DFT results

In2TaZr3C2 in P3m1 was studied in SevenNet-l3i5 (machine-learned potential), where its B0 equals 120 GPa. YAuO2 in C2/m (on the lattice of AuBiO2) was studied in PBEsol, where its mean nearest-neighbour distance equals 2.098 Å and its average of the 6 shortest interatomic distances from the Y site equals 2.343 Å. Rh3GaC in Pm-3m was studied in r2SCAN+rVV10, where its formation energy from the elements equals -0.1 eV/atom. wolframite-type TaScO4 (+2.4% uniaxial strain along [010], other dimensions held) was studied in vdW-DF-C09, where its calculated direct band gap equals 3.994 eV.